We ran DFT-LDA on B2AsP (Cm) and found that its formation energy from the elements is -0.22 eV per atom.

When Rb2H2Se (C2/c) is calculated with r2SCAN meta-GGA, the me* is 0.70 mₑ.

When NbV2Al3 (C2/m) is calculated with DFT (PBEsol), the bulk modulus B0 is 154 GPa.

We ran DFT (PBEsol) on In4AsP3 (Pm-3m) and found that its electronic DOS in a window of about ±0.4 eV centered on the Fermi energy is 0.492 states/eV per atom and its mixing energy relative to InP and InAs in the Fm-3m structure is 9.853 meV/atom.

When LaPtGaN (P4/nmm) is calculated with r²SCAN+SOC, the electronic DOS in a window of about ±0.2 eV centered on the Fermi energy is 0.306 states/eV per atom.

When ZrNiCuAl (F-43m) is calculated with SOGGA11, the theoretical band gap Eg is 0.00 eV.

We ran DFT (PBEsol) on TaCo3 (Fmmm) and found that its theoretical band gap Eg is 0.00 eV.

We ran HSE06 hybrid DFT on Na2CaHfTe4 (P2/m) (at 2 gigapascals) (remark: without LO-TO splitting) and found that its highest optical phonon frequency at Γ is 222 cm⁻¹.

When Ta5Mo (P-3m1) is calculated with DFT (PBEsol), the softest optical mode frequency at q = 0 (negative if unstable) is 106.3 cm⁻¹.

When Mo2Si (I4/mcm) is calculated with r2SCAN meta-GGA, the lattice parameter a is 5.933 Å, the lattice constant c is 4.918 Å, the density ρ is 8.441 g cm⁻³, the average nearest-neighbor distance ⟨dNN⟩ is 2.522 Å and the mean nearest-neighbour (NN) distance of silicon for a coordination number of 10 is 2.534 Å.

When Sr2ThLi2S5 (C2/m) is calculated with MACE-MPA-0 (machine-learned potential), the cell volume per atom is 23.5 Å^3/atom.

We ran optB88-vdW on In4AlAs3Sb2 (R3m) (-0.75% biaxial strain in the (0001) plane) and found that its electronic DOS in a window of about ±0.2 eV centered on the Fermi energy is 0.038 states/eV per atom.